- monoclinic Sc8FeCu2 (110) surface [C2/m, #12], slab thickness = 8.9 Å: r²SCAN nearest-neighbor distance averaged over all atoms 2.545 Å, z_max − z_min of the slab's atomic positions 8.345 Å, min. internuclear distance 2.310 Å
- rhombohedral Mo3N2 (10-11) surface [R-3m, #166], slab thickness = 4.9 Å: r²SCAN nearest-neighbor distance averaged over all atoms 2.093 Å, z_max − z_min of the slab's atomic positions 3.363 Å, min. internuclear distance 2.077 Å
- cadmium monoxide, slab cut parallel to the (10-10) plane, thickness ~13 Å, Te replacing the outermost O atoms: PBEsol nearest-neighbor distance averaged over all atoms 2.233 Å, geometric thickness (center to center of the outermost atoms) 12.71 Å, shortest interatomic distance between a substituted site and the remainder of the film 2.759 Å
- monoclinic lanthanum pyrosilicate (110) surface [C2/m, #12], slab thickness = 17.0 Å: HSE06 nearest-neighbor distance averaged over all atoms 1.762 Å, z_max − z_min of the slab's atomic positions 15.48 Å, min. internuclear distance 1.613 Å
- WCu4Al3 [P4/mmm], (110) surface, 5.8 Å film: r²SCAN nearest-neighbor distance averaged over all atoms 2.493 Å, z_max − z_min of the slab's atomic positions 4.428 Å, min. internuclear distance 2.441 Å
- tetragonal Tl2ZnF4 (001) surface [I4/mmm, #139], slab thickness = 6.9 Å: HSE06 nearest-neighbor distance averaged over all atoms 2.278 Å, z_max − z_min of the slab's atomic positions 4.170 Å, min. internuclear distance 1.977 Å
- cubic TiMnRhCo (110) surface [F-43m, #216], slab thickness = 4.2 Å: PBEsol nearest-neighbor distance averaged over all atoms 2.398 Å, z_max − z_min of the slab's atomic positions 2.270 Å, min. internuclear distance 2.313 Å
- orthorhombic Ca2VO4 (010) surface [Pbam, #55], slab thickness = 9.2 Å: HSE06 nearest-neighbor distance averaged over all atoms 2.008 Å, z_max − z_min of the slab's atomic positions 7.902 Å, min. internuclear distance 1.797 Å
- monoclinic W3MoS8 [Pm, #6], freestanding sheet, 2-layer stack: r2SCAN+D3(BJ) nearest-neighbor distance averaged over all atoms 2.403 Å, geometric thickness (center to center of the outermost atoms) 9.325 Å, average layer spacing d_avg 6.203 Å
- monoclinic WMoSe2Te2 [Cm, #8], freestanding sheet, 2-layer stack: HSE06+D3 nearest-neighbor distance averaged over all atoms 2.573 Å, geometric thickness (center to center of the outermost atoms) 10.60 Å, average layer spacing d_avg 6.960 Å
- orthorhombic MgHg2Zn2Te5 (100) surface [Imm2, #44], slab thickness = 8.9 Å: HSE06 nearest-neighbor distance averaged over all atoms 2.694 Å, z_max − z_min of the slab's atomic positions 7.547 Å, min. internuclear distance 2.610 Å
- hexagonal Zr3RhPd2Al3 (10-10) surface [P-62m, #189], slab thickness = 12.4 Å: r²SCAN nearest-neighbor distance averaged over all atoms 2.626 Å, z_max − z_min of the slab's atomic positions 10.63 Å, min. internuclear distance 2.526 Å
- RuIr8 [I4/mmm], (110) surface, 17.2 Å film: r²SCAN nearest-neighbor distance averaged over all atoms 2.663 Å, z_max − z_min of the slab's atomic positions 15.16 Å, min. internuclear distance 2.619 Å
- cubic NiCuAl2 (110) surface [Fm-3m, #225], slab thickness = 10.3 Å: r²SCAN nearest-neighbor distance averaged over all atoms 2.474 Å, z_max − z_min of the slab's atomic positions 8.360 Å, min. internuclear distance 2.406 Å
- monoclinic Pb4SSeTe2 (010) surface [Cm, #8], slab thickness = 6.6 Å: PBEsol nearest-neighbor distance averaged over all atoms 2.807 Å, z_max − z_min of the slab's atomic positions 4.558 Å, min. internuclear distance 2.518 Å
- wurtzite-derived Mg2SbN3 [Cmc21], (110) surface, 5.1 Å film: HSE06 nearest-neighbor distance averaged over all atoms 1.955 Å, z_max − z_min of the slab's atomic positions 3.498 Å, min. internuclear distance 1.905 Å
- La2Ni3Si2, (001) film, about 12 Å thick (on the ordered crystal's own axes), with Pd for the outermost Ni: PBEsol nearest-neighbor distance averaged over all atoms 2.536 Å, geometric thickness (center to center of the outermost atoms) 10.96 Å, shortest interatomic distance between a substituted site and the remainder of the film 2.383 Å
- hollandite-type manganese(IV) oxide (110) surface, slab thickness = 20.6 Å: HSE06 (remark: not the ground state) nearest-neighbor distance averaged over all atoms 1.860 Å, z_max − z_min of the slab's atomic positions 19.78 Å, min. internuclear distance 1.800 Å
- monoclinic diniobium trioxide (100) surface [C2/c, #15], slab thickness = 8.2 Å: r²SCAN nearest-neighbor distance averaged over all atoms 2.055 Å, z_max − z_min of the slab's atomic positions 7.135 Å, min. internuclear distance 2.018 Å
- tetragonal SrAg5In (100) surface [I-4m2, #119], slab thickness = 7.2 Å: r²SCAN nearest-neighbor distance averaged over all atoms 2.835 Å, z_max − z_min of the slab's atomic positions 6.174 Å, min. internuclear distance 2.766 Å
- tetragonal BaMnIrAs2 (100) surface [I-4m2, #119], slab thickness = 7.9 Å: r²SCAN (remark: not the ground state) nearest-neighbor distance averaged over all atoms 2.607 Å, z_max − z_min of the slab's atomic positions 6.552 Å, min. internuclear distance 2.361 Å
- rhombohedral Ba2PtPdGa6 (11-20) surface [R-3m, #166], slab thickness = 13.1 Å: r²SCAN nearest-neighbor distance averaged over all atoms 2.666 Å, z_max − z_min of the slab's atomic positions 12.21 Å, min. internuclear distance 2.406 Å
- rhombohedral MgHg2ZnTe4 (11-20) surface [R3m, #160], slab thickness = 4.5 Å: HSE06 nearest-neighbor distance averaged over all atoms 2.681 Å, z_max − z_min of the slab's atomic positions 2.898 Å, min. internuclear distance 2.577 Å
- PdSnSe2, slab cut parallel to the (11-20) plane, ~8 Å thick, indexed on the ordered crystal's axes, outermost Sn replaced by Ge: PBEsol nearest-neighbor distance averaged over all atoms 2.542 Å, geometric thickness (center to center of the outermost atoms) 5.507 Å, shortest interatomic distance between a substituted site and the remainder of the film 2.576 Å
- Mg4Au3Cu [R-3m], (11-20) surface, 6.8 Å film: r²SCAN nearest-neighbor distance averaged over all atoms 2.716 Å, z_max − z_min of the slab's atomic positions 4.632 Å, min. internuclear distance 2.637 Å
- InAlSe2 [C2/c], (001) surface, 9.8 Å film: r²SCAN nearest-neighbor distance averaged over all atoms 2.494 Å, z_max − z_min of the slab's atomic positions 8.670 Å, min. internuclear distance 2.263 Å
- Y4AgZn [P4/mmm], (110) surface, 5.0 Å film: r²SCAN nearest-neighbor distance averaged over all atoms 2.936 Å, z_max − z_min of the slab's atomic positions 2.417 Å, min. internuclear distance 2.935 Å
- tetragonal Ti3Fe2Pd (110) surface [P4/mmm, #123], slab thickness = 6.1 Å: r²SCAN nearest-neighbor distance averaged over all atoms 2.497 Å, z_max − z_min of the slab's atomic positions 4.322 Å, min. internuclear distance 2.365 Å
- trigonal IrRhPd (10-10) surface [P-3m1, #164], slab thickness = 7.0 Å: r²SCAN nearest-neighbor distance averaged over all atoms 2.624 Å, z_max − z_min of the slab's atomic positions 6.166 Å, min. internuclear distance 2.587 Å
- rhombohedral Zr2Nb2CN3 (11-20) surface [R3m, #160], slab thickness = 7.9 Å: r²SCAN nearest-neighbor distance averaged over all atoms 2.112 Å, z_max − z_min of the slab's atomic positions 6.419 Å, min. internuclear distance 2.003 Å
- trigonal V3Mo2Cr4 (10-10) surface [P-3m1, #164], slab thickness = 14.4 Å: r²SCAN nearest-neighbor distance averaged over all atoms 2.457 Å, z_max − z_min of the slab's atomic positions 13.04 Å, min. internuclear distance 2.332 Å
- monoclinic Mg2IrZn2 (001) surface [C2/c, #15], slab thickness = 13.2 Å: r²SCAN nearest-neighbor distance averaged over all atoms 2.597 Å, z_max − z_min of the slab's atomic positions 11.85 Å, min. internuclear distance 2.434 Å